gallium aluminum phosphide Ga2Al5P7 (R3m, rhombohedral), selenium atom occupying a phosphorus lattice site (site 5 of 7), 1 in every 21 substituted; PBEsol; theoretical max. energy gap near EF: 1.114 eV; theoretical HOMO-LUMO energy gap ΔEHL: 0.000 eV
silver mercury gallium selenide AgHg2GaSe4 (I-42m, tetragonal), bismuth atom occupying a mercury lattice site, 1 in every 8 substituted; revTPSS; theoretical max. energy gap near EF: 0.330 eV; theoretical HOMO-LUMO energy gap ΔEHL: 0.000 eV
MoWS3Te (R3m, rhombohedral); HSE06+D3(BJ); theoretical max. energy gap near EF: 0.788 eV; theoretical HOMO-LUMO energy gap ΔEHL: 0.788 eV
Al3InP2As2 (Amm2, orthorhombic), neutral arsenic monovacancy (next to 4 Al), supercell of 32 atoms; DD-RSH-CAM (remark: doubtful: the run may have ended in a false, metastable or unconverged electronic or spin state); theoretical max. energy gap near EF: 0.593 eV; theoretical HOMO-LUMO energy gap ΔEHL: 0.000 eV; net magnetic moment of the simulation cell (spin only): 0.500 μ_B; largest atomic spin magnetic moment: 0.047 μ_B
sodium indium chloride Na3InCl6 (R3, rhombohedral), mercury atom occupying a sodium lattice site (site 3 of 3), 1 in every 9 substituted; PBEsol (remark: doubtful: the moment doesn't fit the electron count, so bands are partly filled on this k-mesh); theoretical max. energy gap near EF: 2.016 eV; theoretical HOMO-LUMO energy gap ΔEHL: 0.000 eV
sodium lanthanum chloride Na3LaCl6 (R-3, rhombohedral); r2SCAN50; theoretical max. energy gap near EF: 9.703 eV; theoretical HOMO-LUMO energy gap ΔEHL: 9.703 eV
strontium borophosphate (P3_1, trigonal), silicon atom occupying a phosphorus lattice site, 1 in every 9 substituted; r2SCANh (remark: doubtful: the cell isn't fully relaxed); theoretical max. energy gap near EF: 6.032 eV; theoretical HOMO-LUMO energy gap ΔEHL: 1.108 eV; net magnetic moment of the simulation cell (spin only): 1 μ_B; largest atomic spin magnetic moment: 0.422 μ_B
BeMgSi2As4 (I-4, tetragonal); revPBE0; theoretical max. energy gap near EF: 2.524 eV; theoretical HOMO-LUMO energy gap ΔEHL: 2.524 eV
Cd3ZnTe4 (P-4m2), Au substituting for Cd (site 1 of 2), 1 in 12; r2SCAN; theoretical max. energy gap near EF: 0.981 eV; theoretical HOMO-LUMO energy gap ΔEHL: 0.000 eV
chalcopyrite-type CuPN2, ruthenium atom occupying a copper lattice site, with 6.25% ruthenium; PBEsol (remark: doubtful); theoretical max. energy gap near EF: 0.500 eV
H2Cd2SO6 (C2/c, monoclinic); HSE06; theoretical max. energy gap near EF: 4.548 eV; theoretical HOMO-LUMO energy gap ΔEHL: 4.548 eV
Na2TlNbO4 (I-42m); B3LYP; theoretical max. energy gap near EF: 5.009 eV; theoretical HOMO-LUMO energy gap ΔEHL: 5.009 eV
Zn3SSe2 (P31m), Fe substituting for Zn (next to 4 Se), 1 in 18; LDA; theoretical max. energy gap near EF: 0.748 eV; theoretical HOMO-LUMO energy gap ΔEHL: 0.000 eV
melilite-type MgBa2Ge2O7, boron atom occupying a germanium lattice site, 1 in every 4 substituted; PBE0 (remark: doubtful); theoretical max. energy gap near EF: 3.098 eV
antifluorite magnesium methanide; N12; theoretical max. energy gap near EF: 0.223 eV; theoretical HOMO-LUMO energy gap ΔEHL: 0.223 eV
YSc2Al3N6 (P-3m1), C substituting for N (next to 6 Al), 1 in 24; PBE0; theoretical max. energy gap near EF: 1.522 eV; theoretical HOMO-LUMO energy gap ΔEHL: 1.522 eV; net magnetic moment of the simulation cell (spin only): 1 μ_B; largest atomic spin magnetic moment: 0.476 μ_B